According to BEEF-vdW, a substitutional Ti impurity at the vanadium site (Ti_{V}) in tetragonal VW2 (space group I4/mmm, No. 139) (1/9 substitution) has a substitution energy E_sub of 0.26 eV.
According to GGA-PBEsol, a substitutional Li impurity at the Mg site (Li_{Mg}) in cubic MgCeNi4 (space group F-43m, No. 216) (1/8 substitution) has a largest local spin magnetic moment μ_spin of 0.053 Bohr magnetons.
At the PBEsol+SOC level, a neutral P vacancy (site 1 of 2) in P2S7 (space group P-1) (36-atom cell) shows a net spin magnetization integrated over the cell of 1.006 Bohr magnetons, a largest local spin magnetic moment μ_spin of 0.294 Bohr magnetons and a maximum magnitude of the site-projected orbital moment of 0.005 Bohr magnetons.
At the PET-MAD-S 1.6 (machine-learned potential) level, a (110) slab of cubic BaAgAlH6 (space group F-43m, No. 216) (5.4 Å slab) shows an E_surf of 0.38 J/m2.
At the HSE level, a neutral Ag vacancy in LaAg3Zn2 (space group P6/mmm) (36-atom cell, from the pure elements) (remark: doubtful: it includes the strain energy of another functional's geometry) shows an E_f of 0.96 eV.
At the vdW-DF-cx level, a substitutional As impurity at the Si site (As_{Si}) (next to 5 Ni, 2 Pd and 2 Pt) in monoclinic PtPd2Ni5Si4 (space group Pm, No. 6) (1/8 substitution) (remark: doubtful: it includes the strain energy of another functional's geometry) shows a substitution energy E_sub of 1.27 eV.
At the HSE06+D3 level, triclinic Ti2PdS6 (space group P-1, No. 2) shows a theoretical energy band gap of 1.10 eV.
According to HSE03, a (010) slab of monoclinic MgLu2TiO6 (space group P21/c, No. 14) (11.1 Å slab) has an EA of 2.35 eV.
At the GAM level, a substitutional Li impurity at the Pd site (Li_{Pd}) (site 1 of 4) in tetragonal CrPd9Ag2 (space group P4/mmm, No. 123) (1/18 substitution) (remark: not the ground state) shows an electronic DOS in a window of about ±0.4 eV centered on the Fermi energy of 0.980 states/eV per atom, a spin polarization near the Fermi level of 25.89 %, a net spin magnetization integrated over the cell of 6.372 Bohr magnetons and a largest local spin magnetic moment μ_spin of 3.240 Bohr magnetons.
At the mBEEF level, Cr4AgZnS8 (space group F-43m) shows an electronic DOS in a window of about ±0.4 eV centered on the Fermi energy of 0.300 states/eV per atom, a spin polarization near the Fermi level of 66.62 % and a largest local spin magnetic moment μ_spin of 3.013 Bohr magnetons.
According to r2SCAN+rVV10, a neutral Se-on-S antisite defect (Se_{S}) (next to 2 Mo and 1 Nb) in triclinic NbMoS2Se2 (space group P-1, No. 2) (24-site supercell, all Δμ = 0 relative to the elemental phases) has an E_f of 0.44 eV.
According to PET-MAD-S 1.6 (machine-learned potential), tetragonal Sc2Ti2CBi2 (space group I4/mmm, No. 139) has an elastic stiffness constant C44 of 19.40 GPa, a VRH Poisson's ratio of 0.306, a polycrystalline longitudinal sound velocity of 4.072 km s⁻¹, a transverse acoustic velocity vT in polycrystalline form of 2.155 km s⁻¹ and a Debye temperature from elastic wave velocities of 265.6 K.
According to PET-OMat-S (machine-learned potential), monoclinic Cd3Zn2Se3Te2 (space group Cm, No. 8) has a V/N of 29.7 Å³/atom.
At the LDA level, monoclinic ScIn2AlN4 (space group Pm, No. 6) shows a me* of 0.24 m0.
According to AM05, triclinic Be4Sn4P4BiSb3 (space group P1, No. 1) (remark: doubtful: it includes the strain energy of another functional's geometry) has an enthalpy of mixing ΔH_mix from the Cc end members BeSnPBi and BeSnPSb of 1.098 meV per atom.
At the MS1 level, a neutral Li interstitial defect (Li_{i}) in cubic CdO2 (space group Pa-3, No. 205) (24-atom supercell) shows a theoretical width of the largest electronic gap close to EF of 1.185 eV and a theoretical energy of the lowest unoccupied state relative to the highest occupied state of 1.185 eV.
According to v2-sregTM, a substitutional Pb impurity at the Hf site (Pb_{Hf}) (site 1 of 3) in tetragonal Hf5Zr2N7 (space group I4/mmm, No. 139) (doped with 20% lead) has an electronic DOS in a window of about ±0.4 eV centered on the Fermi energy of 0.246 states/eV per atom.
At the r2SCAN+rVV10 level, Ga substituting for Si (site 3 of 3) in Si4GeSn3 (space group Pmm2) (1 in 16) shows a substitution energy E_sub of -0.06 eV.
According to r²SCAN, a (100) slab of monoclinic Ge2Si (space group C2, No. 5) (H-terminated 8.3 Å slab) (remark: doubtful: the cell isn't fully relaxed) has an EA of 3.37 eV.
According to r²SCAN, a substitutional Y impurity at the Hf site (Y_{Hf}) in scheelite HfGeO4 (1/4 substitution) has a net spin magnetization integrated over the cell of 1 Bohr magnetons and a largest local spin magnetic moment μ_spin of 0.121 Bohr magnetons.
According to SCAN+rVV10, Ge substituting for As (site 1 of 3) in AgSn2As3 (space group Cc) (1 in 18) (remark: doubtful: it includes the strain energy of another functional's geometry) has a substitution energy E_sub of 0.40 eV.
At the r²SCAN level, a (110) slab of orthorhombic SrNi4P2 (space group Cmmm, No. 65) (14.9 Å slab) shows a theoretical energy band gap of 0.00 eV.
According to MACE-MPA-0+D3(BJ) (machine-learned potential), a sheet of rhombohedral ThOI2 (space group R3m, No. 160) (1L) has a cleaving energy of 0.34 J/m2.
At the HSE03 level, tetragonal Ti2Ir6B (space group P4/mmm, No. 123) shows an electronic DOS in a window of about ±0.4 eV centered on the Fermi energy of 0.296 states/eV per atom.